compound; space group; case; method; remark; result
Rb5Gd2Sc3O10; Cmcm, #63; -; r²SCAN+rVV10; -; cell volume per atom 15.6 Å3/atom
CsRb3V4F12; Im-3m; -; r²SCAN+U; -; "maximum local moment m_max 2.29 Bohr magnetons; spontaneous magnetization 0.00 T; energetic preference for ferromagnetism over the lowest-lying alternative ordering -30 meV per magnetic atom"
Hf2Zn2N; P-1; interstitial He; r2SCAN meta-GGA; -; "binding energy Eb of one inserted He atom -1.67 eV; change in cell volume induced by one extra helium atom 12.4 Å3; total magnetic moment of the cell with one extra He atom relative to the pristine cell 0.00 Bohr magnetons"
LiCrSiO4; P4122, #91; -; r²SCAN+U; -; compression modulus 185 GPa
Li8Sr8Mg2Ga8Al13SiN31; P1, #1; -; HSE06 hybrid DFT; -; "computed Eg^dir 3.29 eV; computed E_gap with SO coupling 3.29 eV"
CaLaScHfO6; P21, #4; -; r²SCAN+U, scaled to measurement; -; Mn²⁺ emission energy (r2SCAN+U) 2.06 eV
ordered Ba0.5Sr0.5Te; P4/mmm, #123; -; r²SCAN+rVV10; -; cell volume per atom 40.3 Å3/atom
LiCd2Al5Te10; I-4, #82; -; r²SCAN+rVV10; -; cell volume per atom 31.8 Å3/atom
ZnGa4SnSi3O15; P21/m, #11; -; HSE06 hybrid DFT; -; computed band-gap energy 4.07 eV
Ta3Ru; P4/nmm; -; r²SCAN, harmonic; -; "r2SCAN frequency of the lowest optical mode at Γ (negative values denote imaginary frequencies) 61 1/cm; highest Γ-point phonon frequency without LO-TO splitting (r2SCAN) 206 1/cm; r2SCAN minimum phonon frequency ω_min over cell-doubling modes (< 0 if imaginary) 32 1/cm; most negative vibrational frequency with the r2SCAN meta-GGA (0 if all frequencies are real) 0 1/cm; max. phonon freq. (r2SCAN) 209 1/cm; average phonon frequency (r2SCAN) 150 1/cm"
Ni27Bi15S16; P1, #1; -; r2SCAN meta-GGA; -; ΔHf -0.28 eV per atom
PoO(TeO3); C2/c, #15; -; r²SCAN+rVV10; -; total magnetic moment per atom 0.00 μ_B/atom
TlAgO2(11-20) surface; R-3m, #166; -; r2SCAN meta-GGA; -; WF 5.28 eV
Ca4HfO4; P4/nmm; -; r2SCAN meta-GGA; -; "crystallographic density Dx 5.00 g/cc; formation energy ΔEcp relative to the most competing phases 66 meV/atom; cohesive energy Ec 5.69 eV per atom; electronic DOS g(EF) 0.18 per eV per atom"
Nd6O7Se2(01-13) surface; P-3m1, #164; -; r2SCAN meta-GGA; on (01−13), C next to Nd, H to Nd and O; "Ea(CH4(g) dissociative adsorption, r2SCAN) 0.48 eV; Ea(CH4* dissociation, r2SCAN) 0.69 eV; CH4 dissociation TS energy (r2SCAN) 0.48 eV"
Cs2Cd3OS3; C2, #5; -; r²SCANh; -; ΔHf -1.10 eV per atom
Sb4Te3; R-3m, #166; -; r²SCAN+D4; -; "modulus of elasticity in shear 21 GPa; Young's modulus of elasticity 51 GPa"
Sc5Ti4N7; R-3m; -; r2SCAN meta-GGA; -; ΔHf -1.87 eV per atom
Y5GaTe5; C2/m; -; r²SCAN+rVV10; -; "crystallographic density Dx 5.62 g/cc; formation energy ΔEcp relative to the most competing phases 36 meV/atom; cohesive energy Ec 4.89 eV per atom; electronic DOS g(EF) 0.11 per eV per atom"
Hf2Sn4Ta2O13; P1, #1; -; HSE06 hybrid DFT; -; computed band-gap energy 2.23 eV
pyrochlore yttrium dititanate(331) surface; -; -; r2SCAN meta-GGA; -; surface energy 1.23 J/m^2
MgB7; Imma; -; r2SCAN meta-GGA; -; ΔHf -0.16 eV per atom
LaYCoAlO6; Pc, #7; -; r2SCAN meta-GGA; -; computed band-gap energy 1.92 eV
RaZrTi5O3N5; I4/mmm, #139; -; r2SCAN meta-GGA; -; "crystallographic density Dx 6.34 g/cc; formation energy ΔEcp relative to the most competing phases 72 meV/atom; cohesive energy Ec 6.59 eV per atom; electronic DOS g(EF) 0.24 per eV per atom"